Calculated properties

1. trigonal TaVC (P31m): SevenNet-0 (machine-learned potential) modulus of rigidity (Hill average) 61.87 GPa, Young's modulus (Voigt–Reuss–Hill average) 170.4 GPa, second-order elastic constant C11 313.8 GPa, second-order elastic constant C12 196.8 GPa, second-order elastic constant C13 192.3 GPa, second-order elastic constant C33 292.3 GPa
2. monoclinic GeSi4C (Cm): PET-OMAD-S (machine-learned potential) modulus of rigidity (Hill average) 66.42 GPa, Young's modulus (Voigt–Reuss–Hill average) 165.8 GPa, Poisson's ratio (Hill) 0.248, empirically predicted hardness HV 10.03 GPa, polycrystalline P-wave velocity 7.767 km/s, transverse wave speed cT in a polycrystalline solid 4.497 km/s
3. tetragonal B2AlP2As (I-4m2): PET-OMat-S (machine-learned potential) modulus of rigidity (Hill average) 81.85 GPa, Young's modulus (Voigt–Reuss–Hill average) 199.2 GPa, second-order elastic constant C11 227.1 GPa, second-order elastic constant C12 36.82 GPa, second-order elastic constant C13 74.12 GPa, second-order elastic constant C33 236.6 GPa
4. orthorhombic SrCaNi2Zn (Imm2): PET-OMat-S (machine-learned potential) modulus of rigidity (Hill average) 25.97 GPa, Young's modulus (Voigt–Reuss–Hill average) 66.02 GPa, Poisson's ratio (Hill) 0.271, polycrystalline P-wave velocity 4.066 km/s, transverse wave speed cT in a polycrystalline solid 2.279 km/s, elastic Debye temperature θD 275.4 K
5. tetragonal Sr4SbBiO (I4mm): SevenNet-0 (machine-learned potential) modulus of rigidity (Hill average) 10.81 GPa, Young's modulus (Voigt–Reuss–Hill average) 29.19 GPa, second-order elastic constant C11 68.21 GPa, second-order elastic constant C12 22.66 GPa, second-order elastic constant C13 19.73 GPa, second-order elastic constant C33 40.53 GPa
6. orthorhombic ordered Sn0.25Si0.75 (Cmcm): PBEsol modulus of rigidity (Hill average) 46.38 GPa, Young's modulus (Voigt–Reuss–Hill average) 115.5 GPa, Poisson's ratio (Hill) 0.246, empirically predicted hardness HV 7.003 GPa, polycrystalline P-wave velocity 6.160 km/s
7. rhombohedral SnPb3S8 (R-3): PBEsol modulus of rigidity (Hill average) 7.70 GPa, Young's modulus (Voigt–Reuss–Hill average) 21.87 GPa, maximum phonon frequency at Γ (simulation cell) 479.2 cm-1, Poisson's ratio (Hill) 0.419, polycrystalline P-wave velocity 3.260 km/s, transverse wave speed cT in a polycrystalline solid 1.214 km/s
8. hexagonal Y3PdNiCuAl3 (P-6): PET-OMat-S (machine-learned potential) modulus of rigidity (Hill average) 26.12 GPa, Young's modulus (Voigt–Reuss–Hill average) 71.08 GPa, second-order elastic constant C11 123.5 GPa, second-order elastic constant C12 47.68 GPa, second-order elastic constant C13 82.58 GPa, second-order elastic constant C33 92.78 GPa